Simulation summary

- TaW2Mo2 in R-3m, (0001) surface: r2SCAN surface formation energy 3.58 J m-2
- Si9O2N6 in P21, (001) surface: r2SCAN (remark: may be polar) surface formation energy 1.58 J m-2
- ThCu4Zn in F-43m, (110) surface: r2SCAN surface formation energy 1.62 J m-2
- (203)-oriented Be₂SiC₂ surface in P4₂/nmc, no. 137: r2SCAN surface formation energy 1.87 J m-2
- Co2AlB2 in Cmmm, (131) surface: r2SCAN surface formation energy 1.91 J m-2
- Zn23GaCr7TaN32 in Cm, (100) surface, no spin: r2SCAN surface formation energy 1.43 J m-2
- (101)-oriented Cs₄AsF₃ surface in Cmcm, no. 63: r2SCAN+rVV10 surface formation energy 0.17 J m-2
- (011)-oriented Sc₂Fe₂RuAl surface in Cmcm, no. 63: r2SCAN surface formation energy 1.89 J m-2
- YTi3TaN5 in Pmmn, (010) surface: PBEsol surface formation energy 1.67 J m-2
- (010)-oriented Ni₃GaAlSi₄ surface in Imm2, no. 44, spin-restricted: r2SCAN surface formation energy 1.62 J m-2
- (10-11)-oriented CdSb₂O₆ surface in P321, no. 150: r2SCAN (remark: may be polar) surface formation energy 1.25 J m-2
- Zr7Ge2C6 in P63/mmc, (0001) surface: r2SCAN surface formation energy 1.18 J m-2